ωB97M-V/SMD//B3LYP-D4 with no outer waters predicts that the [MnI(H2O)5]⁺ cation in water (spin-5/2 octahedral complex) has a Wiberg bond order from Mn to I of 0.30, a lowest Wiberg bond order from Mn to water of 0.13 and a highest Wiberg bond order from Mn to water of 0.14.